DFT results

amorphous In-Ga-Zn oxide (In:Ga:Zn = 1:1:2), O atom (neighbours In at 2.03 Å (which has 5 O), In at 2.06 Å (4 O), Zn at 2.06 Å (5 O); 3.49 Å from the defect) at an O vacancy holding one H (charge 0; as H on metal; the missing O was bonded to 1 In and 2 Zn; nearest metals Zn at 1.8 Å, Zn at 2.2 Å, Zn at 2.8 Å, In at 3.0 Å and Zn at 3.3 Å) by LAK on r2SCAN geometries (remark: not checked against measurements; a learned potential made the glass; it may ionize in a larger cell; this form is never the stable one in HSE06) => A_iso(¹⁷O) -75.0 MHz, oxygen-17 principal hyperfine parameter A of smallest magnitude -59.0 MHz, intermediate-magnitude ¹⁷O A-tensor principal component -60.0 MHz, ¹⁷O hyperfine principal value (largest in magnitude) -106 MHz
amorphous ternary oxide containing gallium and zinc in a mole ratio of 2 to 1, O atom (neighbours Ga at 1.89 Å (which has 4 O), Ga at 1.91 Å (4 O), Ga at 1.96 Å (4 O); 1.65 Å from the defect) at an O vacancy (charge +1; the missing O was bonded to 3 Ga; nearest metals Ga at 1.6 Å, Ga at 1.8 Å, Ga at 1.9 Å, Ga at 3.3 Å and Zn at 3.5 Å) by HSE06 on r2SCAN geometries (remark: not checked against measurements; a learned potential made the glass; it may ionize in a larger cell; this form is never the stable one in HSE06) => A_iso(¹⁷O) -156 MHz, oxygen-17 principal hyperfine parameter A of smallest magnitude -146 MHz, intermediate-magnitude ¹⁷O A-tensor principal component -147 MHz, ¹⁷O hyperfine principal value (largest in magnitude) -176 MHz
a-In–Ga–Zn–O with cation ratio In:Ga:Zn = 2:3:1, O atom (neighbours Ga at 1.85 Å (which has 4 O), Ga at 2.01 Å (5 O), In at 2.15 Å (6 O); 2.48 Å from the defect) at an O vacancy holding one H (charge 0; as H on metal; the missing O was bonded to 1 In and 2 Ga; nearest metals In at 1.8 Å, Ga at 1.9 Å, Ga at 2.4 Å, Zn at 2.8 Å and In at 3.0 Å) by HSE06 on r2SCAN geometries (remark: not checked against measurements; a learned potential made the glass; this form is never the stable one in HSE06) => A_iso(¹⁷O) -21.9 MHz, oxygen-17 principal hyperfine parameter A of smallest magnitude -14.4 MHz, intermediate-magnitude ¹⁷O A-tensor principal component -14.8 MHz, ¹⁷O hyperfine principal value (largest in magnitude) -36.6 MHz
low-density a-InGaZnO4 model with ρ = 5.24 g·cm⁻³, O atom (neighbours Ga at 1.83 Å (which has 3 O), In at 2.15 Å (5 O), In at 2.17 Å (5 O); 2.78 Å from the defect) at an O vacancy (charge +1; the missing O was bonded to 2 Ga and 2 Zn; nearest metals Ga at 1.7 Å, Zn at 2.1 Å, Zn at 2.3 Å, Ga at 2.6 Å and Zn at 3.5 Å) by LAK on r2SCAN geometries (remark: not checked against measurements; a learned potential made the glass; the structure isn't a minimum in HSE06; this form is never the stable one in HSE06) => A_iso(¹⁷O) -65.0 MHz, oxygen-17 principal hyperfine parameter A of smallest magnitude -54.7 MHz, intermediate-magnitude ¹⁷O A-tensor principal component -54.9 MHz, ¹⁷O hyperfine principal value (largest in magnitude) -85.6 MHz
amorphous ternary oxide containing gallium and zinc in a mole ratio of 5 to 1, O atom (neighbours Ga at 1.83 Å (which has 4 O), Ga at 1.84 Å (5 O), Zn at 1.96 Å (4 O); 2.4 Å from the defect) at interstitial H (charge 0; as H on metal; nearest metals Zn at 1.9 Å, Ga at 2.2 Å, Ga at 2.8 Å, Ga at 2.9 Å and Ga at 3.0 Å) by LAK on r2SCAN geometries (remark: a learned potential made the glass; this form is never the stable one in HSE06) => A_iso(¹⁷O) -18.9 MHz, oxygen-17 principal hyperfine parameter A of smallest magnitude -6.0 MHz, intermediate-magnitude ¹⁷O A-tensor principal component -6.6 MHz, ¹⁷O hyperfine principal value (largest in magnitude) -44.1 MHz
amorphous ternary oxide containing indium and zinc in a mole ratio of 5 to 1, O atom (neighbours In at 2.04 Å (which has 5 O), In at 2.07 Å (3 O), In at 2.13 Å (5 O); 2.86 Å from the defect) at an O vacancy (charge +1; the missing O was bonded to 1 In and 2 Zn; nearest metals In at 1.7 Å, Zn at 2.1 Å, Zn at 2.7 Å, In at 3.6 Å and In at 3.6 Å) by DFT-r2SCAN (remark: not checked against measurements; a learned potential made the glass; this form is never the stable one in HSE06) => A_iso(¹⁷O) -40.1 MHz, oxygen-17 principal hyperfine parameter A of smallest magnitude -30.0 MHz, intermediate-magnitude ¹⁷O A-tensor principal component -30.3 MHz, ¹⁷O hyperfine principal value (largest in magnitude) -60.2 MHz
amorphous In-Ga-Zn oxide (In:Ga:Zn = 1:3:2), O atom (neighbours Ga at 1.82 Å (which has 3 O), Ga at 1.86 Å (4 O), Zn at 1.90 Å (4 O); 3.04 Å from the defect) at an O vacancy (charge +1; the missing O was bonded to 2 Ga and 1 Zn; nearest metals Ga at 1.9 Å, Ga at 1.9 Å, Zn at 2.8 Å, Ga at 3.2 Å and Ga at 3.3 Å) by HSE06 on r2SCAN geometries (remark: not checked against measurements; a learned potential made the glass; this form is never the stable one in HSE06) => A_iso(¹⁷O) -27.2 MHz, oxygen-17 principal hyperfine parameter A of smallest magnitude -15.4 MHz, intermediate-magnitude ¹⁷O A-tensor principal component -15.7 MHz, ¹⁷O hyperfine principal value (largest in magnitude) -50.5 MHz
a-In–Ga–Zn–O with cation ratio In:Ga:Zn = 1:3:6, O atom (neighbours Zn at 1.93 Å (which has 4 O), Zn at 2.03 Å (4 O), In at 2.17 Å (5 O), In at 2.29 Å (4 O); 2.9 Å from the defect) at an O vacancy (charge +1; the missing O was bonded to 1 In and 2 Zn; nearest metals In at 2.0 Å, Zn at 2.5 Å, Zn at 2.9 Å, Zn at 2.9 Å and Zn at 3.0 Å) by LAK on r2SCAN geometries (remark: not checked against measurements; a learned potential made the glass; it may ionize in a larger cell; this form is never the stable one in HSE06) => A_iso(¹⁷O) -78.9 MHz, oxygen-17 principal hyperfine parameter A of smallest magnitude -72.2 MHz, intermediate-magnitude ¹⁷O A-tensor principal component -72.8 MHz, ¹⁷O hyperfine principal value (largest in magnitude) -91.7 MHz